Calculated properties

compound  space group  system  method  result
monoclinic BaNCSCl  P21/m  (010) surface plane, 4.6 Å film  r²SCAN  calculated E_g 4.61 eV
cubic hafnium titanium nitride Hf3TiN4  Pm-3m  -  PBEsol  ρ_calc 12.09 g/cc; mean nearest-neighbor separation 2.222 angstrom; lattice constant a 4.444 angstrom; mean Hf–neighbor distance (6 nearest neighbors) 2.222 angstrom; mean Ti–neighbor distance (6 nearest neighbors) 2.222 angstrom